First-principles data

- hafnium platinum nickel silicide (HfPtNiSi2) (space group I-4m2, No. 119): r²SCAN N(E) within ~0.2 eV of E_F 0.594 states/eV per atom
- Mo3Rh (space group P63/mmc), on the lattice of Ru3Rh: OFR2 N(E) within ~0.2 eV of E_F 1.181 states/eV per atom
- CoSn2 intermetallic (space group I4/mcm, No. 140), +2.4% uniaxial strain parallel to [100]: LDA (VWN) N(E) within ~0.2 eV of E_F 0.503 states/eV per atom
- Ti7Ge (space group Pm-3): LDA N(E) within ~0.2 eV of E_F 1.701 states/eV per atom
- SiGe4C (space group P3m1, No. 156), P = 1.5 GPa: LDA N(E) within ~0.2 eV of E_F 0.077 states/eV per atom
- Cu2IrMg (space group P4/mmm): MS-B86bl N(E) within ~0.2 eV of E_F 0.532 states/eV per atom, avg. Fermi velocity v_F 5.129 10⁵ m/s
- RuWN (space group Imma): r²SCAN N(E) within ~0.2 eV of E_F 0.557 states/eV per atom, direction-averaged ω_p 3.872 eV, orientationally averaged ρλ figure of merit 12.15 10⁻¹⁶ Ω m²
- La4Hf intermetallic (space group R-3m, No. 166), P = 2 GPa: r²SCAN+D3(BJ)-ATM N(E) within ~0.2 eV of E_F 1.309 states/eV per atom
- Ti5Ta intermetallic (space group P-1, No. 2): HSE06 N(E) within ~0.2 eV of E_F 0.862 states/eV per atom
- YInGa intermetallic (space group P3m1, No. 156): AM05 N(E) within ~0.2 eV of E_F 0.409 states/eV per atom, avg. Fermi velocity v_F 6.188 10⁵ m/s
- Nb5Ni intermetallic (space group Cmmm, No. 65), P = 20 GPa: r²SCAN+rVV10 N(E) within ~0.2 eV of E_F 0.848 states/eV per atom
- Hf3Ir2Cu intermetallic (space group P4/mmm, No. 123): LAK N(E) within ~0.2 eV of E_F 0.593 states/eV per atom
- L12 VNi3 (space group Pm-3m): r²SCAN+rVV10 N(E) within ~0.2 eV of E_F 0.991 states/eV per atom, avg. Fermi velocity v_F 1.886 10⁵ m/s, spin polarization near E_F 93.33 %, highest spin magnetic moment among all atomic sites 1.089 Bohr magnetons
- YPt3B (space group P4mm): r²SCAN N(E) within ~0.2 eV of E_F 0.167 states/eV per atom, direction-averaged ω_p 4.242 eV, intraband plasma energy for polarisation parallel to the basal plane 4.083 eV, Drude plasma energy ħω_p along the c axis 4.543 eV, orientationally averaged ρλ figure of merit 23.25 10⁻¹⁶ Ω m², ρλ perpendicular to the c-axis 25.45 10⁻¹⁶ Ω m²
- hafnium titanium bismuth phosphide (Hf3TiBi2P2) (space group P3m1, No. 156): r²SCAN N(E) within ~0.2 eV of E_F 0.280 states/eV per atom
- nickel indium selenide (Ni3In2Se2) (space group R-3m, No. 166): PBEsol N(E) within ~0.2 eV of E_F 0.537 states/eV per atom